DFT results

HSE06 hybrid DFT predicts that Al on Ga's site next to Cd on Ga's site in wurtzite GaN [P63mc] (charge 0, spin 1/2, about Cs symmetry, nucleus: Cd with 4 N at 2.14 to 2.26 Å, part of the defect, 2.26 Å from the atom with the most spin) (remark: the isotropic part lacks core polarization) has an isotropic ¹¹¹Cd hyperfine coupling a of 419 MHz and an axial ¹¹¹Cd hyperfine coupling b (A∥ = a + 2b) of -48.2 MHz.

r²SCAN on HSE06 geometries gives Cd on Ge's site in rutile GeO2 [P42/mnm] (charge 0, spin 1, about D2h symmetry, nucleus: Cd with 6 O at 2.04 to 2.06 Å, part of the defect and with the most spin) (remark: the isotropic part lacks core polarization) an isotropic ¹¹¹Cd hyperfine coupling a of 289 MHz and an axial ¹¹¹Cd hyperfine coupling b (A∥ = a + 2b) of 10.1 MHz.

r²SCAN on HSE06 geometries gives the Cd-Cd pair (Cd$_{\mathrm{Ga}}$–Cd$_{\mathrm{Ga}}$) in GaP (charge -1, spin 1/2, about C2v symmetry, nucleus: Cd with 4 P at 2.48 to 2.52 Å, part of the defect, 2.52 Å from the atom with the most spin, mean of 2 alike) (remark: the isotropic part lacks core polarization) an isotropic ¹¹¹Cd hyperfine coupling a of 97.4 MHz and an axial ¹¹¹Cd hyperfine coupling b (A∥ = a + 2b) of -22.7 MHz.